Calculations on Ga substituting for Sn in Cu2CdSnS2Se2 (space group C2) (1 in 4) with MACE-MPA-0 (machine-learned potential) yield a substitution energy of -0.59 eV.
Calculations on O substituting for N in Ca2N (space group R-3m) (1 in 16) with DFT (PBEsol) yield a substitution energy of -3.55 eV.